Simulation summary

RPBE on r2SCAN+rVV10 geometries predicts that (001)-oriented polar orthorhombic HfO2 (space group Pca2_1) between short-circuited (110)-oriented molybdenum electrodes (8 cation planes thick, bcc Mo strained to fit the film, abrupt single-domain model, polarization counted from cubic fluorite, with 1/2 O removed and 1/2 N added for each outermost cation at its top interface, polarized away from the top interface) (remark: not checked against measurements; includes any change in the interface's reconstruction) has an energy change from the stoichiometric interface (relative to O2 and N2 at 0 K, uncorrected) of 2.03 eV per O replaced.